Computed values

Formula	System	Theory	Remark	Shortest O-Zr distance across the vacancy [Å]
Ti vacancy in a stack of orthorhombic Hf0.5Zr0.5O2 between TiN(111) electrodes	electrode surface layer at interface 1, site coordination 3 N + 1 O + 1 Zr, 6.3×10¹³/cm²	r2SCAN	one site in one model; the defect moves or rebonds away from this site; includes another atom's leaving its site	2.35